Calculated properties

G0W0 from r²SCAN predicts that PdPt3Si4S4 (space group R3) (start: r²SCAN, carriers: electrons) has a G0W0 electron effective mass along the lightest direction of 1.19 m_0, a G0W0 electron effective mass along the heaviest direction of 1.80 m_0, an assured DOS mass m_d* for electrons from G₀W₀ of 4.13 m_0, a G0W0 Fermi surface complexity factor for electrons of 4.4 and an assured N_v*K* for electrons from one-shot GW of 4.4.
G0W0 from r²SCAN gives ZnGe2Se (space group Pmn2_1) a G0W0 electron effective mass along the lightest direction of 0.12 m_0 and a G0W0 electron effective mass along the heaviest direction of 0.15 m_0.
G0W0 from r²SCAN gives 3C-SiC (space group F-43m) (start: r²SCAN, carriers: electrons) a G0W0 electron effective mass along the lightest direction of 0.29 m_0, a G0W0 electron effective mass along the heaviest direction of 0.29 m_0, a conduction-band density of states mass from G₀W₀ of 0.67 m_0, an assured DOS mass m_d* for electrons from G₀W₀ of 0.67 m_0, a G0W0 Fermi surface complexity factor for electrons of 3.5 and an assured N_v*K* for electrons from one-shot GW of 3.5.
G0W0 from r²SCAN predicts that W3MoTe8 (space group P6_3/mmc) (start: r²SCAN, carriers: electrons) has a G0W0 electron effective mass along the lightest direction of 0.58 m_0, a G0W0 electron effective mass along the heaviest direction of 0.60 m_0, an assured DOS mass m_d* for electrons from G₀W₀ of 1.73 m_0, a G0W0 Fermi surface complexity factor for electrons of 5 and an assured N_v*K* for electrons from one-shot GW of 5.
G0W0 from r²SCAN gives TlTa3O8F2 (space group Cmmm) (start: r²SCAN, carriers: electrons) a G0W0 electron effective mass along the lightest direction of 0.14 m_0, a G0W0 electron effective mass along the heaviest direction of 0.44 m_0, a conduction-band density of states mass from G₀W₀ of 0.28 m_0, an assured DOS mass m_d* for electrons from G₀W₀ of 0.28 m_0, a G0W0 Fermi surface complexity factor for electrons of 1.2 and an assured N_v*K* for electrons from one-shot GW of 1.2.
G0W0 from r²SCAN predicts that MgCdInAsSe2 (space group P3m1) (start: r²SCAN, carriers: electrons) has a G0W0 electron effective mass along the lightest direction of 0.09 m_0, a G0W0 electron effective mass along the heaviest direction of 0.14 m_0, an assured DOS mass m_d* for electrons from G₀W₀ of 0.10 m_0, a G0W0 Fermi surface complexity factor for electrons of 1 and an assured N_v*K* for electrons from one-shot GW of 1.
G0W0 from r²SCAN gives ZnInSbTe (space group Cc) (start: r²SCAN, carriers: electrons) a G0W0 electron effective mass along the lightest direction of 0.07 m_0, a G0W0 electron effective mass along the heaviest direction of 0.08 m_0, an assured DOS mass m_d* for electrons from G₀W₀ of 0.07 m_0, a G0W0 Fermi surface complexity factor for electrons of 0.9 and an assured N_v*K* for electrons from one-shot GW of 0.9.